First-principles data

brookite TiO2 (Pbca), +3% uniaxial strain along [010], other dimensions held / PBE / computed lowest direct bandgap 2.388 eV [lab value: unstrained TiO2 (brookite, Pbca): band gap 3.2 eV]